Simulation summary

formula  system  functional  remark  result
CH3NC(CH3)N(a) → CH3NC(CH2)N(a) + H(a) on the Al-terminated (100) face of RuAl  -  harmonic transition-state theory on r2SCAN+rVV10//rev-vdW-DF2  the same calculation in rev-vdW-DF2 missed its lab check on barriers; the program warned about an electronic state  base-10 logarithm of the forward reaction rate constant in s⁻¹ at 200 °C 0.2; base-10 logarithm of the forward reaction rate constant in s⁻¹ at 300 °C 2.2; base-10 logarithm of the forward reaction rate constant in s⁻¹ at 400 °C 3.7
*H2O + *Br → *HBr + *OH on W(110)  -  harmonic transition-state theory on r2SCAN+rVV10//rev-vdW-DF2  the same calculation in rev-vdW-DF2 missed its lab check on barriers  base-10 logarithm of the per-site forward rate constant in s⁻¹ at 200 °C and unit coverages -1.1; base-10 logarithm of the per-site forward rate constant in s⁻¹ at 300 °C and unit coverages 1.3; base-10 logarithm of the per-site forward rate constant in s⁻¹ at 400 °C and unit coverages 3.0; log10 of the backward rate constant in site⁻¹ s⁻¹ at 300 °C and unit coverages 11.4
the reaction Co(iPr-dad)2* → Co(CH3CH(CH3)NCHCHNC(CH3)CH3)(iPr-dad)* + H* on Al/Co-terminated CoAl(110)  iPr-dad: 1,4-diisopropyl-1,4-diazabutadiene  harmonic transition-state theory on RPBE//rev-vdW-DF2  the program warned about an electronic state; the reactant is unbound in this method, so this means little  base-10 logarithm of the forward reaction rate constant in s⁻¹ at 200 °C 9.9; base-10 logarithm of the forward reaction rate constant in s⁻¹ at 300 °C 10.5; base-10 logarithm of the forward reaction rate constant in s⁻¹ at 400 °C 10.9
dissociation of adsorbed CH3N into adsorbed CH3 and N on the Al/Ir-terminated IrAl(110) surface  -  harmonic transition-state theory on RPBE//rev-vdW-DF2  -  base-10 logarithm of the forward reaction rate constant in s⁻¹ at 200 °C -7.1; base-10 logarithm of the forward reaction rate constant in s⁻¹ at 300 °C -3.5; base-10 logarithm of the forward reaction rate constant in s⁻¹ at 400 °C -1.0; log10 of the backward rate constant in site⁻¹ s⁻¹ at 300 °C and unit coverages 0.3
surface reaction H2O* + Cl* ⟶ HCl* + OH* on the Al/Rh-terminated RhAl(110) slab  -  harmonic transition-state theory on r2SCAN+rVV10//rev-vdW-DF2  the same calculation in rev-vdW-DF2 missed its lab check on barriers  base-10 logarithm of the per-site forward rate constant in s⁻¹ at 200 °C and unit coverages 2.8; base-10 logarithm of the per-site forward rate constant in s⁻¹ at 300 °C and unit coverages 4.7; base-10 logarithm of the per-site forward rate constant in s⁻¹ at 400 °C and unit coverages 6.1; log10 of the backward rate constant in site⁻¹ s⁻¹ at 300 °C and unit coverages 11.8
decomposition of adsorbed CCHCHC to adsorbed CHCHC and adsorbed atomic carbon on the Ru(0001) surface  -  harmonic transition-state theory on r2SCAN+rVV10//rev-vdW-DF2  the same calculation in rev-vdW-DF2 missed its lab check on barriers  base-10 logarithm of the forward reaction rate constant in s⁻¹ at 200 °C -0.4; base-10 logarithm of the forward reaction rate constant in s⁻¹ at 300 °C 2.0; base-10 logarithm of the forward reaction rate constant in s⁻¹ at 400 °C 3.6; log10 of the backward rate constant in site⁻¹ s⁻¹ at 300 °C and unit coverages 2.7
Zn(C2H5)2(a) → Zn(C2H5)(a) + C2H5(a) on zinc-precovered molybdenum (110) at 14.3 Zn nm⁻²  surface cell area 1.12 nm²  harmonic transition-state theory on r2SCAN+rVV10//rev-vdW-DF2  the same calculation in rev-vdW-DF2 missed its lab check on clean surfaces' barriers; may be too fast, as any rise to the separated fragments isn't counted  base-10 logarithm of the forward reaction rate constant in s⁻¹ at 200 °C 10.6; base-10 logarithm of the forward reaction rate constant in s⁻¹ at 300 °C 10.8; base-10 logarithm of the forward reaction rate constant in s⁻¹ at 400 °C 11.0; log10 of the fraction of gas-phase collisions with the surface that lead to reaction at 300 °C 0.0
the reaction AlClI3* → AlClI2* + I* on Al-terminated γ-TiAl(110)  -  harmonic transition-state theory on r2SCAN+rVV10//rev-vdW-DF2  the same calculation in rev-vdW-DF2 missed its lab check on barriers; a bond is so stretched that an adsorbate may be little more than its pieces; only an estimate, as no saddle converged; the slab's lower magnetic state isn't used  base-10 logarithm of the forward reaction rate constant in s⁻¹ at 200 °C 12.1; base-10 logarithm of the forward reaction rate constant in s⁻¹ at 300 °C 12.2; base-10 logarithm of the forward reaction rate constant in s⁻¹ at 400 °C 12.2
formation of CO2* and H* from adsorbed COOH on (010)-oriented ScSi with Sc/Si surface termination (Miller indices for c < a < b)  -  harmonic transition-state theory on r2SCAN+rVV10//rev-vdW-DF2  the same calculation in rev-vdW-DF2 missed its lab check on barriers; the program warned about an electronic state  base-10 logarithm of the forward reaction rate constant in s⁻¹ at 200 °C 4.2; base-10 logarithm of the forward reaction rate constant in s⁻¹ at 300 °C 5.6; base-10 logarithm of the forward reaction rate constant in s⁻¹ at 400 °C 6.7; log10 of the backward rate constant in site⁻¹ s⁻¹ at 300 °C and unit coverages -6.4
conversion of adsorbed ethylcyclopentadiene to surface-bound ethylcyclopentadienyl and atomic hydrogen on Rh(211)  EtCpH: 1-ethylcyclopentadiene  harmonic transition-state theory on optB88-vdW//rev-vdW-DF2  the same calculation in rev-vdW-DF2 missed its lab check on barriers  base-10 logarithm of the forward reaction rate constant in s⁻¹ at 200 °C 7.3; base-10 logarithm of the forward reaction rate constant in s⁻¹ at 300 °C 8.4; base-10 logarithm of the forward reaction rate constant in s⁻¹ at 400 °C 9.1; log10 of the backward rate constant in site⁻¹ s⁻¹ at 300 °C and unit coverages 5.0; log10 of the fraction of gas-phase collisions with the surface that lead to reaction at 300 °C 0.0
the reaction HCl* + O* → OH* + Cl* on Si-terminated NbSi2(10-12)  -  harmonic transition-state theory on rev-vdW-DF2  this method missed its lab check on barriers; the surface itself rearranges  base-10 logarithm of the per-site forward rate constant in s⁻¹ at 200 °C and unit coverages 11.1; base-10 logarithm of the per-site forward rate constant in s⁻¹ at 300 °C and unit coverages 11.1; base-10 logarithm of the per-site forward rate constant in s⁻¹ at 400 °C and unit coverages 11.2; log10 of the backward rate constant in site⁻¹ s⁻¹ at 300 °C and unit coverages 4.7
fragmentation of surface-bound Mo((CH3)3CNH)(NH2) into Mo(NH2) and (CH3)3CNH adsorbates on Mo/N-terminated beta-Mo2N(001)  -  harmonic transition-state theory on r2SCAN+rVV10//rev-vdW-DF2  the same calculation in rev-vdW-DF2 missed its lab check on barriers; the program warned about an electronic state  base-10 logarithm of the forward reaction rate constant in s⁻¹ at 200 °C 2.1; base-10 logarithm of the forward reaction rate constant in s⁻¹ at 300 °C 4.0; base-10 logarithm of the forward reaction rate constant in s⁻¹ at 400 °C 5.3
the reaction Al(CH3CH(CH2)CH3)2* → Al(CH3CH(CH2)CH3)* + CH3CH(CH2)CH3* on Al-terminated Al3Ti(110)  -  harmonic transition-state theory on RPBE//rev-vdW-DF2  no saddle was found on the path  base-10 logarithm of the forward reaction rate constant in s⁻¹ at 200 °C 10.4; base-10 logarithm of the forward reaction rate constant in s⁻¹ at 300 °C 10.8; base-10 logarithm of the forward reaction rate constant in s⁻¹ at 400 °C 11.2; log10 of the backward rate constant in site⁻¹ s⁻¹ at 300 °C and unit coverages 9.7
the reaction COOH* → CO* + OH* on Si-terminated Mo5Si3(110)  -  harmonic transition-state theory on RPBE//rev-vdW-DF2  -  base-10 logarithm of the forward reaction rate constant in s⁻¹ at 200 °C 9.2; base-10 logarithm of the forward reaction rate constant in s⁻¹ at 300 °C 9.9; base-10 logarithm of the forward reaction rate constant in s⁻¹ at 400 °C 10.5; log10 of the backward rate constant in site⁻¹ s⁻¹ at 300 °C and unit coverages -0.3
elementary step AlH(CH3)2I* + TaI4* → Al(CH3)2I* + TaHI4* on Al-terminated Al3Ta(110)  -  harmonic transition-state theory on optB88-vdW//rev-vdW-DF2  the same calculation in rev-vdW-DF2 missed its lab check on barriers; close to its periodic image, so may depend on the cell's size; only an estimate, as no saddle converged; further bonds break past the saddle  base-10 logarithm of the per-site forward rate constant in s⁻¹ at 200 °C and unit coverages -0.4; base-10 logarithm of the per-site forward rate constant in s⁻¹ at 300 °C and unit coverages 1.9; base-10 logarithm of the per-site forward rate constant in s⁻¹ at 400 °C and unit coverages 3.6; log10 of the backward rate constant in site⁻¹ s⁻¹ at 300 °C and unit coverages 2.7
cyclo[C(CHCH3)CHCHCHCH]_ads → cyclo[C(CHCH2)CHCHCHCH]_ads + H_ads at the iridium (211) surface  -  harmonic transition-state theory on optB88-vdW//rev-vdW-DF2  the same calculation in rev-vdW-DF2 missed its lab check on barriers  base-10 logarithm of the forward reaction rate constant in s⁻¹ at 200 °C 8.0; base-10 logarithm of the forward reaction rate constant in s⁻¹ at 300 °C 8.7; base-10 logarithm of the forward reaction rate constant in s⁻¹ at 400 °C 9.3; log10 of the backward rate constant in site⁻¹ s⁻¹ at 300 °C and unit coverages 4.1; log10 of the fraction of gas-phase collisions with the surface that lead to reaction at 300 °C 0.0